| crystal | symmetry | method | result |
|---|---|---|---|
| cubic TiRuBeSn | No. 216 | HSE06 | calculated least direct gap 0.83 eV |
| monoclinic Lu4Be3O9 | No. 14 | r2SCAN0 | calculated least direct gap 6.65 eV; density 7.60 g/cm³; energy above competing phases 76 meV/atom |